{"formula": "infinite-layer CuSrO₂", "sg": "P4/mmm", "xc": "LAK", "DOS near EF (about ±0.2 eV) [states/eV per atom]": 0.183, "average band velocity magnitude at EF [10⁵ m/s]": 6.664}
{"formula": "W2SnSe4Te2", "sg": "P3m1", "xc": "rVV10", "DOS near EF (about ±0.2 eV) [states/eV per atom]": 0.319}
{"formula": "In3BSb4", "sg": "R-3m", "case": "at 6 GPa", "xc": "LDA (VWN)", "DOS near EF (about ±0.2 eV) [states/eV per atom]": 0.491}
{"formula": "InMn₄Zr", "sg": "F-43m", "case": "spins tetrahedral", "xc": "DFT (r2SCAN)", "DOS near EF (about ±0.2 eV) [states/eV per atom]": 1.049, "largest local magnetic moment (spin contribution) [μB]": 3.158}
{"formula": "Ni₂Mo₅", "sg": "C2/m", "case": "at 3 GPa", "xc": "HISS", "DOS near EF (about ±0.2 eV) [states/eV per atom]": 0.492}
{"formula": "Al₂Hf₅N₃", "sg": "R-3m", "case": "-0.5% uniaxial strain along [11-20]", "xc": "DFT-PBEsol", "DOS near EF (about ±0.2 eV) [states/eV per atom]": 0.341, "E_strain [meV/atom]": 0.365, "σ_uniaxial (tensile > 0) [GPa]": -1.539}
{"formula": "Au₂Ag₅", "sg": "C2/m", "case": "+1% biaxial strain in the (100) plane", "xc": "SCAN+rVV10", "DOS near EF (about ±0.2 eV) [states/eV per atom]": 0.262}
{"formula": "Co₃SmB", "sg": "Pm-3m", "case": "on the lattice of SmRh3B", "xc": "DFT-PBEsol", "DOS near EF (about ±0.2 eV) [states/eV per atom]": 3.470, "DOS spin polarization near EF [%]": 65.93, "largest local magnetic moment (spin contribution) [μB]": 5.151}
{"formula": "Ti2CuAl2", "sg": "I4mm", "case": "+2% biaxial strain in the (001) plane, other dimensions held", "xc": "vdW-DF3-opt1", "DOS near EF (about ±0.2 eV) [states/eV per atom]": 0.691}
{"formula": "Cu₅Ta", "sg": "C2/m", "xc": "DFT-PBEsol", "DOS near EF (about ±0.2 eV) [states/eV per atom]": 0.390, "E − E(P4/mmm) [meV/atom]": 37.41}
{"formula": "Au₄Ti", "sg": "I4/m", "case": "+0.5% uniaxial strain along [100]", "xc": "MS-B86bl", "DOS near EF (about ±0.2 eV) [states/eV per atom]": 0.598}
{"formula": "MoHfTi₂C₄", "sg": "C2/m", "case": "on the lattice of Ti2VMoC4", "xc": "hybrid DFT (HSE06)", "DOS near EF (about ±0.2 eV) [states/eV per atom]": 0.239}
{"formula": "Fe5Si", "sg": "P-62m", "case": "on the lattice of Ni5Si", "xc": "DFT-PBEsol", "DOS near EF (about ±0.2 eV) [states/eV per atom]": 1.158, "DOS spin polarization near EF [%]": 21.07, "largest local magnetic moment (spin contribution) [μB]": 0.977}
{"formula": "GaRu₃", "sg": "Pm-3m", "xc": "MVS", "DOS near EF (about ±0.2 eV) [states/eV per atom]": 1.348, "average band velocity magnitude at EF [10⁵ m/s]": 2.989}
{"formula": "NiPt₃", "sg": "P4/mmm", "case": "+1.6% uniaxial strain along [001], other dimensions held", "xc": "MS-B86bl", "DOS near EF (about ±0.2 eV) [states/eV per atom]": 0.949, "average band velocity magnitude at EF [10⁵ m/s]": 4.391, "DOS spin polarization near EF [%]": -10.12, "largest local magnetic moment (spin contribution) [μB]": 1.053, "E_strain [meV/atom]": 3.500, "σ_uniaxial (tensile > 0) [GPa]": 5.361}
{"formula": "CaRuPb2O6", "sg": "R-3", "xc": "DFT-PBEsol", "DOS near EF (about ±0.2 eV) [states/eV per atom]": 0.377, "DOS spin polarization near EF [%]": 23.15, "largest local magnetic moment (spin contribution) [μB]": 0.833}
{"formula": "FeB-type zirconium monogermanide", "case": "at 4 GPa", "xc": "SCAN", "DOS near EF (about ±0.2 eV) [states/eV per atom]": 0.212}
{"formula": "YNb2Ru3", "sg": "P4/mmm", "xc": "MS-B86bl", "DOS near EF (about ±0.2 eV) [states/eV per atom]": 0.829}
{"formula": "Cu5Ir", "sg": "P4/mmm", "xc": "DFT-PBEsol", "DOS near EF (about ±0.2 eV) [states/eV per atom]": 0.640}
{"formula": "Cu₄Sc₃", "sg": "I4/mmm", "case": "+1.6% biaxial strain in the (001) plane, other dimensions held", "xc": "r²SCAN+rVV10", "DOS near EF (about ±0.2 eV) [states/eV per atom]": 0.515, "DOS spin polarization near EF [%]": 29.38, "largest local magnetic moment (spin contribution) [μB]": 0.322}
{"formula": "Fe₂YLaCSi₂", "sg": "Cm", "xc": "SG4", "DOS near EF (about ±0.2 eV) [states/eV per atom]": 0.459}
{"formula": "Al₅AgNi₂Co₂", "sg": "P2/m", "case": "at 2 GPa", "xc": "r²SCAN-L", "DOS near EF (about ±0.2 eV) [states/eV per atom]": 0.494}
{"formula": "Rh₄Cr", "sg": "I4/m", "xc": "BLYP", "DOS near EF (about ±0.2 eV) [states/eV per atom]": 1.071, "DOS spin polarization near EF [%]": 21.83, "largest local magnetic moment (spin contribution) [μB]": 2.251}
{"formula": "YTaPb", "sg": "P4/nmm", "case": "on the lattice of YTaGe", "xc": "DFT-PBEsol", "DOS near EF (about ±0.2 eV) [states/eV per atom]": 0.840}
{"formula": "Al₄Cu₅Ni", "sg": "P3m1", "xc": "DFT (r2SCAN)", "DOS near EF (about ±0.2 eV) [states/eV per atom]": 0.421, "DOS spin polarization near EF [%]": -20.11, "largest local magnetic moment (spin contribution) [μB]": 0.575}
{"formula": "Bi₃SnGaZn", "sg": "Imm2", "xc": "HSEsol", "DOS near EF (about ±0.2 eV) [states/eV per atom]": 0.079}
{"formula": "Ga₃PdNi₂Mg₃", "sg": "P-6", "case": "+2% uniaxial strain along [11-20]", "xc": "optPBE-vdW", "DOS near EF (about ±0.2 eV) [states/eV per atom]": 0.465, "σ_uniaxial (tensile > 0) [GPa]": 0.940}
{"formula": "W₂VSe₆", "sg": "P-31m", "xc": "DFT (LDA)", "remark": "doubtful", "DOS near EF (about ±0.2 eV) [states/eV per atom]": 0.355}
{"formula": "Zr3Ti3N", "sg": "P1", "case": "at 6 GPa", "xc": "DFT (r2SCAN)", "DOS near EF (about ±0.2 eV) [states/eV per atom]": 0.857}
{"formula": "CuAg₃Co₃Rh", "sg": "P-4m2", "xc": "WC", "DOS near EF (about ±0.2 eV) [states/eV per atom]": 1.097, "DOS spin polarization near EF [%]": -68.14, "largest local magnetic moment (spin contribution) [μB]": 1.760}
{"formula": "TaHfS₂Se₂", "case": "isolated sheet", "xc": "DFT (r2SCAN)", "DOS near EF (about ±0.2 eV) [states/eV per atom]": 0.336}
{"formula": "WC-type zirconium monotelluride", "case": "+3% uniaxial strain along [1-100]", "xc": "DFT (r2SCAN)", "remark": "doubtful: the average over energy may be far from the value at the Fermi level itself, and can even change the other way", "DOS near EF (about ±0.2 eV) [states/eV per atom]": 0.143}